Calculated properties

Formula  System  Method  Remark  Smallest-magnitude principal value of the ⁹¹Zr hyperfine tensor [MHz]  A(⁹¹Zr) principal value (middle in magnitude) [MHz]  A(⁹¹Zr) principal value (largest in magnitude) [MHz]
baddeleyite (zirconium(IV) oxide)  F–Hf defect pair (F_O–Hf_Zr), charge 0, spin 1/2, on the O site with 3 Zr at a mean 2.09 Å, about C1 symmetry, nucleus: Zr with 7 O at 2.07 to 2.26 Å, 3.39 Å from the atom with the most spin  DFT-HSE06  hardly checked against measurements for such a metal; much of the isotropic part may be the PAW potential's error; the isotropic part is numerically unsure by about 3 MHz; the orbital term is left out, and may be large; the isotropic part lacks core polarization  -4.27  -7.04  -7.59